r²SCAN+rVV10 gives the iron adatom on graphene (remark: functionals disagree on its spin) a closest C separation at the diffusion saddle point (lowest-barrier hop) of 2.15 Å, a perpendicular height at the transition state for the most favourable hop, referenced to the clean surface's highest atom of 2.11 Å, a Bader charge at the transition state of the lowest-barrier hop of 0.34 e and an absolute Hirshfeld spin moment of the adatom at the saddle point of the easiest hop of 4.07 μ_B.